Simulation summary

When Sr2RhZrO6 (space group Fm-3m) is calculated with r2SCAN, the highest O NQR frequency is 1.17 MHz.
When Rb2PbMgCl6 (space group Fm-3m) is calculated with r2SCAN+rVV10, the highest Cl NQR frequency is 7.26 MHz.
We ran r2SCAN on Ba2BiScO6 (space group Fm-3m) and found that its highest O NQR frequency is 1.65 MHz.
When Ba2RhTaO6 (space group Fm-3m) is calculated with r2SCAN, the highest O NQR frequency is 1.55 MHz.
When Sr4Al6PoO12 (space group I-43m) is calculated with r2SCAN, the highest O NQR frequency is 0.373 MHz.
When Rb2NaCmBr6 (space group Fm-3m) is calculated with r2SCAN+rVV10, the highest Br NQR frequency is 21.3 MHz.
When K2UZrO6 (space group Fm-3m) is calculated with r2SCAN, the highest O NQR frequency is 0.306 MHz.
When NaCaIrH6 (space group F-43m) is calculated with r2SCAN, the highest H NQR frequency is 0.063 MHz.
When LaPd3Rh4O12 (space group Im-3) is calculated with r2SCAN, the highest O NQR frequency is 1.76 MHz.
We ran r2SCAN+rVV10 on Cs2NaRhI6 (space group Fm-3m) and found that its highest I NQR frequency is 301 MHz.
We ran r2SCAN+U on Cu3Mn4ThO12 (space group Im-3) and found that its highest O NQR frequency is 1.19 MHz.
When double perovskite Ba2ScSbO6 is calculated with r2SCAN, the highest O NQR frequency is 1.48 MHz.
When Ba2SrRuO6 (space group Fm-3m) is calculated with r2SCAN, the highest O NQR frequency is 0.550 MHz.
When Tl2CdMnF6 (space group Fm-3m) is calculated with r2SCAN+U, the highest Mn NQR frequency is 0.056 MHz, the F-site V_zz is 6.51 ×10²¹ V/m² and the η_Q(F) is 0.00.
When CeMn3Cr4O12 (space group Im-3) is calculated with r2SCAN+U, the highest O NQR frequency is 1.09 MHz.
When Fr2AgSbI6 (space group Fm-3m) is calculated with r2SCAN+rVV10, the highest I NQR frequency is 253 MHz.